Simulation summary

Crystal	Case	Functional	Remark	Ge-O distance at the transition state (a bond that the reaction forms) [Å]	O-H distance at the transition state (a bond that the reaction forms) [Å]	Si-H distance at the transition state (a bond that the reaction forms) [Å]	O-H distance at the transition state (a bond that the reaction breaks, shorter of two) [Å]	O-H distance at the transition state (a bond that the reaction breaks, longer of two) [Å]	Ge-Si distance at the transition state (a bond that the reaction breaks) [Å]
(2×1)-reconstructed Si0.5Ge0.5(100) surface with each dimer atom terminated by one hydrogen atom	etch step (*Ge)(*Si)Ge(OH)2 + H2O(g) + H2O(g) → (*Ge)Ge(OH)3 + *SiH + H2O(g) (H2O breaking the Ge-Si back bond, with a second H2O as the proton's relay; once the site has reacted with 1 H2O), at the Ge that starts bonded to O at 1.79, O at 1.80, Si at 2.40 and Ge at 2.44 Å, whose 2.40 Å bond breaks, 1.22 nm² cell	r2SCAN+rVV10	one random arrangement of the alloy	1.86	1.05	1.85	1.20	1.46	3.74